{"formula": "reaction Ru(chd)(CO)* → Ru(CO)* + chd* on Ru(10-15)", "case": "chd: 1,3-cyclohexadiene", "xc": "rev-vdW-DF2", "Ru-C distance in the transition state (breaking bond) [Å]": 3.28, "magnitude of the transition state's imaginary frequency (rigid slab) [cm-1]": 83, "net Bader charge on the adsorbate in the transition state [e]": -0.70, "zero-point correction to the forward barrier [eV]": -0.02}